monoclinic hafnia (P2₁/c), Sc substitutional on Hf (Sc_Hf), charge -1, no free-carrier scattering, 1e20 defects/cm³, averaged over directions
functional: PBEsol (partly with r2SCAN force constants) + T-matrix and Boltzmann transport
remark: the same calculation in r2SCAN missed its lab check on dopants that give free carriers; the host's anharmonic force constants fit less well than usual
lattice thermal conductivity κL at room temperature in the mass-only approximation for defect scattering: 12.4 W/m-K

CH₃ on α-quartz SiO₂(0001) with 9.7 geminal silanols per nm², coverage 0.70 per nm², intact
functional: r2SCAN+rVV10
substrate deformation energy E_def,sub: 0.00 eV
adsorbate contribution to the deformation energy: 0.00 eV
E_int between the deformed adsorbate and surface: -0.18 eV
Ec^nl contribution to E_ads: -0.09 eV
ΔZPE_ads: 0.04 eV
largest harmonic wavenumber of the adsorbed species: 3290 cm⁻¹